Simulation summary

compound	space group	method	remark	top zone-centre optical mode [cm-1]
SnGe2Si5	I-42m	PET-OMAD-S (machine-learned potential)	without LO-TO splitting	473